Calculated properties

r2SCAN predicts that TaCoNiAl in P4mm, No. 99 (remark: without LO-TO splitting) has a top zone-centre optical mode of 345 cm-1. r2SCAN predicts that W2VN3 in P-6m2, No. 187 (remark: without LO-TO splitting) has a top zone-centre optical mode of 565 cm-1.